Computed values

Task: estimate the r²SCAN result for the point defect Va$_{Hf}$[0] (14-fold site) in CoHf$_3$ in Cmcm (24-atom cell, Co-rich).
Answer: defect formation enthalpy ΔH$_f$ 2.8 eV

Task: estimate the r²SCAN result for the point defect Hg$_{Pd}$[0] (next to 6 Hg and 3 La) in HgLaPd in P31m (27-atom cell, from the pure elements).
Answer: defect formation enthalpy ΔH$_f$ 0.7 eV

Task: estimate the BLYP result for the point defect As$_{In}$[0] (site 2 of 4) in AsIn$_2$P in Cm (32-atom cell, from the pure elements) (remark: doubtful: it includes the strain energy of another functional's geometry).
Answer: defect formation enthalpy ΔH$_f$ 1.6 eV

Task: estimate the PET-OMat-S (machine-learned potential) result for the point defect Va$_{Ta}$[0] (site 1 of 4) in MoSe$_{10}$Ta$_4$ in Cm (45-atom cell, from the pure elements) (remark: doubtful: it includes the strain energy of another functional's geometry).
Answer: defect formation enthalpy ΔH$_f$ 4.2 eV

Q: What does HSE give for a neutral Sn vacancy (14-fold site) in Nb4Sn3 in I4/mmm (35-atom cell, Nb-rich) (remark: doubtful: it includes the strain energy of another functional's geometry)?
A: The defect formation enthalpy ΔH$_f$ is 2.2 eV.

Q: What does MACE-MPA-0+D3(BJ) (machine-learned potential) give for the point defect Va$_{Sn}$[0] (site 1 of 2) in Mg$_3$O$_6$Sn$_2$Zn in Pm (24-atom cell, from the pure elements)?
A: The defect formation enthalpy ΔH$_f$ is 1.2 eV.

Task: estimate the GGA-PBEsol result for a neutral Hf vacancy (site 2 of 3) in Hf3ZrTi2N6 in P1 (36-atom cell, from the pure elements).
Answer: defect formation enthalpy ΔH$_f$ 2.5 eV

Q: What does PET-OMat-S (machine-learned potential) give for the point defect Al$_{Ru}$[0] in AlCoRu in F$\bar{4}$3m (24-atom cell, from the pure elements)?
A: The defect formation enthalpy ΔH$_f$ is -0.2 eV.

Task: estimate the r2SCAN+D3(BJ) result for the point defect Va$_{Nb}$[0] (site 1 of 3) in N$_5$Nb$_3$TaV in P3m1 (40-atom cell, from the pure elements).
Answer: defect formation enthalpy ΔH$_f$ 4.2 eV

Q: What does GGA-PBEsol give for the point defect Au$_{Pt}$[0] in AuCa$_2$Pt in Fm$\bar{3}$m (32-atom cell, from the pure elements)?
A: The defect formation enthalpy ΔH$_f$ is 0.2 eV.

Q: What does rVV10 give for the point defect Va$_{Br}$[0] in BrGa$_2$ITe$_2$ in Cm (36-atom cell, from the pure elements)?
A: The defect formation enthalpy ΔH$_f$ is 2.5 eV.

Q: What does r²SCAN give for a neutral S interstitial in HgZn2SSe2 in I-4m2 (30-atom cell, from the pure elements)?
A: The defect formation enthalpy ΔH$_f$ is 1.2 eV.

Q: What does MACE-MPA-0 (machine-learned potential) give for the point defect Co$_{Pd}$[0] (next to 4 Fe, 6 Ni and 2 Pd) in CoFe$_3$Ni$_6$Pd$_2$ in Pm (24-atom cell, from the pure elements)?
A: The defect formation enthalpy ΔH$_f$ is 0.1 eV.

Q: What does GGA-PBEsol give for the point defect Va$_{Pb}$[0] (site 2 of 2) in I$_5$InPb$_2$ in Fmmm (32-atom cell, from the pure elements) (remark: doubtful: the cell's symmetry or starting geometry may have kept it from a lower structure)?
A: The defect formation enthalpy ΔH$_f$ is 2.7 eV.

Task: estimate the r2SCAN+SOC result for the point defect Mo$_{Nb}$[0] in Mo$_5$NbW$_2$ in I4/mmm (32-atom cell, from the pure elements) (remark: doubtful: it includes the strain energy of another functional's geometry).
Answer: defect formation enthalpy ΔH$_f$ 0.4 eV

Task: estimate the SCAN result for a neutral La vacancy in LaNiGe in P63/mmc (24-atom cell, from the pure elements) (remark: doubtful: it includes the strain energy of another functional's geometry).
Answer: defect formation enthalpy ΔH$_f$ 4.7 eV

Task: estimate the r2SCAN+SOC result for the point defect S$_{i}$[0] in KS$_5$Ta in P2$_1$/c (56-atom cell, from the pure elements) (remark: doubtful: it includes the strain energy of another functional's geometry).
Answer: defect formation enthalpy ΔH$_f$ 0.7 eV

Q: What does PET-OMat-S (machine-learned potential) give for a neutral In interstitial in In5AlAs5Sb in P3m1 (36-atom cell, from the pure elements)?
A: The defect formation enthalpy ΔH$_f$ is 1.7 eV.

Task: estimate the AM05 result for the point defect Si$_{i}$[0] in CGe$_{10}$Si in Cm (36-atom cell, from the pure elements) (remark: doubtful: it includes the strain energy of another functional's geometry).
Answer: defect formation enthalpy ΔH$_f$ 0.8 eV

Task: estimate the PET-MAD-S 1.6 (machine-learned potential) result for the point defect P$_{Al}$[0] in AlIn$_3$N$_2$P$_2$ in Pmm2 (32-atom cell, from the pure elements).
Answer: defect formation enthalpy ΔH$_f$ 2.0 eV

Task: estimate the r2SCAN+SOC result for the point defect Cd$_{Te}$[0] (next to 4 Cd and 2 Sn) in CdSn$_4$Te$_5$ in I4/mmm (50-atom cell, from the pure elements) (remark: doubtful: it includes the strain energy of another functional's geometry).
Answer: defect formation enthalpy ΔH$_f$ 1.9 eV

Q: What does MACE-MPA-0 (machine-learned potential) give for the point defect Cu$_{i}$[0] in HgS$_4$Te$_4$Zn$_7$ in P3m1 (48-atom cell, from the pure elements)?
A: The defect formation enthalpy ΔH$_f$ is 1.0 eV.

Task: estimate the DFT-LDA result for the point defect P$_{Cd}$[0] in BaCdO$_7$P$_2$ in P$\bar{1}$ (44-atom cell, from the pure elements) (remark: doubtful: it includes the strain energy of another functional's geometry).
Answer: defect formation enthalpy ΔH$_f$ 2.9 eV

Q: What does SevenNet-l3i5 (machine-learned potential) give for the point defect Va$_{Te}$[0] (site 1 of 2) in Cd$_4$HgS$_3$Te$_2$ in Cm (30-atom cell, from the pure elements)?
A: The defect formation enthalpy ΔH$_f$ is 1.9 eV.

Task: estimate the PET-OMAD-S (machine-learned potential) result for a neutral Pd vacancy (site 8 of 8) in Pd4Au2Ag in P1 (28-atom cell, from the pure elements).
Answer: defect formation enthalpy ΔH$_f$ 1.4 eV

Q: What does HSE06+D3(BJ) give for the point defect Va$_{Te}$[0] (site 3 of 5) in Pd$_3$Te$_{10}$Zr$_2$ in P$\bar{1}$ (30-atom cell, from the pure elements) (remark: doubtful: it includes the strain energy of another functional's geometry)?
A: The defect formation enthalpy ΔH$_f$ is 0.5 eV.

Q: What does HSE give for a neutral Ir interstitial in Ir4Cu3O12 in Im-3 (38-atom cell, from the pure elements) (remark: doubtful: it includes the strain energy of another functional's geometry)?
A: The defect formation enthalpy ΔH$_f$ is 2.5 eV.

Q: What does SOGGA give for a neutral S vacancy (2-fold site) in ThP2S6 in P42/m (36-atom cell, from the pure elements) (remark: doubtful: it includes the strain energy of another functional's geometry)?
A: The defect formation enthalpy ΔH$_f$ is 1.3 eV.

Task: estimate the mBEEF result for the point defect Al$_{Ga}$[0] (site 2 of 5) in AlGa$_7$Sb$_8$ in Pmm2 (32-atom cell, from the pure elements) (remark: doubtful: it includes the strain energy of another functional's geometry).
Answer: defect formation enthalpy ΔH$_f$ -0.2 eV

Q: What does SCAN give for the point defect Ge$_{Si}$[0] in Ge$_2$N$_8$Si$_3$Sn in R3m (28-atom cell, from the pure elements) (remark: doubtful: it includes the strain energy of another functional's geometry)?
A: The defect formation enthalpy ΔH$_f$ is 2.8 eV.

Q: What does HSE give for a neutral Sr vacancy in SrScSb in P4/nmm (24-atom cell, from the pure elements) (remark: doubtful: it includes the strain energy of another functional's geometry)?
A: The defect formation enthalpy ΔH$_f$ is 1.7 eV.

Q: What does r²SCAN give for the point defect Va$_{Zr}$[0] (site 1 of 3) in HfP$_2$Sb$_2$Zr$_3$ in P3m1 (32-atom cell, from the pure elements)?
A: The defect formation enthalpy ΔH$_f$ is 3.8 eV.